Q: What does r2SCAN+rVV10, from the Fermi surface give for CrSi2-type HfSn₂?
A: The average plasma frequency ω_p is 4.72 eV.

Task: estimate the AMSET without the carriers' screening of phonons (r2SCAN's bands fitted to HSE06's, with spin-orbit coupling) result for CuZn₂GaTe₄ (I-42m).
Answer: AMSET-calculated hole mobility μ_h at 900 K 36 cm²/(V s), AMSET-calculated p-type power factor maximized over carrier concentration at 900 K 25.3 μW/(cm K²), AMSET thermopower at 900 K for 10¹⁹ cm⁻³ hole doping 416 uV/K, maximum p-type thermoelectric figure of merit at 900 K (assumed κ_L) 1.17, AMSET-calculated p-type mobility at 900 K along the axis with the second-highest mobility 35 cm²/(V s) and intrinsic hole–polar-phonon scattering rate at 900 K 84.3 per ps

Q: What does r2SCAN give for zinc tin nitride (P3m1)?
A: The ε_∞ (r2SCAN) is 7.56.

Task: estimate the HSE06 result for GePN₃ (P2₁).
Answer: theoretical band gap 5.5 eV

Task: estimate the r2SCAN result for Li4MnSn2Se7 (Cc).
Answer: theoretical band gap 1.9 eV

Q: What does G₀W₀@r2SCAN give for Ti₃Sn₇O₂₀ (Cmmm)?
A: The G0W0 Fermi surface complexity factor for electrons is 1, the G0W0 electron effective mass along the lightest direction is 1.35 m₀, the maximum eigenvalue of the G0W0 electron effective mass tensor is 2.76 m₀, the assured G₀W₀ conduction-band complexity factor is 0.9 and the assured electron density-of-states effective mass (G0W0) is 1.46 m₀.

Q: What does PBEsol give for Zr₄Co₂N (Fd-3m)?
A: The modulus of elasticity in shear is 72 GPa and the elastic modulus (E) is 189 GPa.

Q: What does r2SCAN+rVV10 give for CdInAsS (P3m1)?
A: The direction-averaged CLTE at 300 K (full QHA with r2SCAN) is 5.3 10⁻⁶/K, the fraction of the positive contribution to thermal expansion canceled by modes with negative Grüneisen parameters at 300 K (r2SCAN) is 32 %, the min. directional CLTE (r2SCAN, 300 K) is 4.4 10⁻⁶/K, the largest principal thermal expansion coefficient at 300 K calculated with r2SCAN is 5.6 10⁻⁶/K and the thermal expansion coefficient along the axis of lowest expansion at 300 K from dispersion-corrected r2SCAN is 4.4 10⁻⁶/K.

Task: estimate the r2SCAN+rVV10 result for NaSbI₄ (310) (C2/m).
Answer: specific surface energy 0.2 J m⁻²

Q: What does r2SCAN+U with independent particles and r2SCAN+U's gap give for MgV₄O₁₀ (P-1)?
A: The polarization-dependent absorption edge shift is 0.50 eV, the ε_∞ (IPA) is 5.71, the linear absorption coefficient at a wavelength of 589 nm is 3.18 per μm and the theoretical maximum solar cell efficiency for a film 30 nm thick is 4.58 %.

Q: What does r2SCAN give for Ca₃Al₂GeAs (Imm2)?
A: The volume per atom is 24 Å^3/atom.

Q: What does r2SCAN+rVV10, averaged at 300 K give for ditellurium pentoxide (P2₁)?
A: The average hole effective mass is 3.62 m₀.